We ran r2SCAN meta-GGA on polar orthorhombic (Pca21) HfO2 with Ce on 6.25% of the cation sites ((111) film at 0% biaxial strain, one quasi-random Hf30Ce2O64 cell, uniform polarization reversal with oxygen crossing the cation planes, through Pbcm) (remark: not checked against measurements) and found that its polarisation switching barrier is 179.7 meV per formula unit, its energy offset of the reversed-polarization state from the starting state, without dopant migration is -0.1 meV per formula unit and its half the switched polarization along c is 70.7 μC/cm². We ran HSE06 on r2SCAN+rVV10 geometries on polar orthorhombic (Pca21) ZrO$_{2}$ with Y on 6.25% of the cation sites and compensating vacancies on 1.56% of the O sites (+2% biaxially strained (001) film, disorder represented by a single Zr$_{30}$Y$_{2}$O$_{63}$ SQS, concerted polarization flip along the tetragonal pathway) (remark: not checked against measurements; the tetragonal structure is no minimum here, so the path may pass by others) and found that its polarisation switching barrier is 34.0 meV per formula unit.